DFT results

Within r2SCAN, an O atom (bonded to 2 In, 1 Ga and 1 Zn; 3.92 Å from the defect) at interstitial H (charge -1; as a hydroxyl; nearest metals Ga at 2.2 Å, Ga at 2.3 Å, Ga at 2.6 Å, Zn at 2.7 Å and Ga at 2.8 Å) in InGaZnO4 quenched into the amorphous state at 270 K ps⁻¹ (remark: such values missed their lab check; a learned potential made the glass; metals trap two of the electrons, and in HSE06 such forms are almost never as stable as charge +1; includes a lasting rearrangement of the glass) is found to have a ¹⁷O quadrupole coupling constant (C_Q) of -1.94 MHz and a quadrupole asymmetry parameter η of 0.87.